DFT results

compound; space group; method; calculated Eg [eV]; experiment
Fr2UI6; Fm-3m, cubic; r2SCAN+U; 1.50; -
K3ZnCl5; I4/mcm, tetragonal; r2SCAN+rVV10; 4.90; -
InSbSe; Pm, monoclinic; HSE06; 1.36; -
CsLiTiSe3; Cmcm; HSE06; 1.66; -
Li2PbPuCl8; P-1, triclinic; HSE06; 1.92; -
CeMgPdGe2; I-4m2, tetragonal; HSE06; 0.00; -
Y5Te3; P63/mcm, hexagonal; HSE06; 0.00; -
Ni3O4; Fd-3m; HSE06; 0.00; -
AgInSnSe4; I-4; HSE06; 1.56; AgInSnSe4 (tetragonal): band gap = 0.94 eV
LaAg2Sn; P63/mmc, hexagonal; r2SCAN; 0.00; -
CeRhPO; P4/nmm, tetragonal; r2SCAN; 0.00; -
Zr6PdIn; I4/mmm, tetragonal; r2SCAN; 0.00; -